Simulation summary

Formula; Symmetry; Case; Theory; Remark; Result
NbGeC2; P3m1; on the lattice of NbSiC2; WC; -; density of states within about 0.4 eV of the Fermi level 0.219 states/eV per atom
Hf2TaNi2Si3; Cm; (001) in-plane biaxial strain of -2.4%, no out-of-plane cell relaxation; TPSS; -; density of states within about 0.4 eV of the Fermi level 0.411 states/eV per atom
Ta3Nb4C7; C2/m; keeping the Ta3Nb4N7 lattice; DFT (PBEsol); -; density of states within about 0.4 eV of the Fermi level 0.317 states/eV per atom
NbMo2VS8; P-6m2; -; r2SCAN meta-GGA; -; "density of states within about 0.4 eV of the Fermi level 0.249 states/eV per atom; spin polarisation near the Fermi level -8.52 %; largest spin moment on one atom 0.995 μB"
PdCu2O4; I41/a; on the lattice of NiCu2O4; r2SCAN meta-GGA; -; density of states within about 0.4 eV of the Fermi level 0.371 states/eV per atom
WGeSi; P4mm; -; DFT-LDA; -; density of states within about 0.4 eV of the Fermi level 0.190 states/eV per atom
W3MoGeSi7; Pmm2; +0.75% [001]/[010] shear strain; r²SCAN+rVV10; -; density of states within about 0.4 eV of the Fermi level 0.106 states/eV per atom
Ga4Al2N5P; P3m1; -; PBE+D3(BJ); -; density of states within about 0.4 eV of the Fermi level 0.044 states/eV per atom
Mn3Ni2Si; Fd-3m; -; DFT (PBEsol); -; "density of states within about 0.4 eV of the Fermi level 0.759 states/eV per atom; spin polarisation near the Fermi level -23.84 %; largest spin moment on one atom 3.207 μB"
Co4Hf4Si7; I4/mmm; -; DFT (PBE); -; density of states within about 0.4 eV of the Fermi level 0.465 states/eV per atom
Hf2S2SeTe; Pm; -0.5% [010] uniaxial strain; DFT (PBEsol); doubtful: the average over energy may be far from the value at the Fermi level itself, and can even change the other way; density of states within about 0.4 eV of the Fermi level 0.338 states/eV per atom
Rb2Sr8Si3S5; Fmm2; -; DFT (PBE); doubtful; density of states within about 0.4 eV of the Fermi level 0.470 states/eV per atom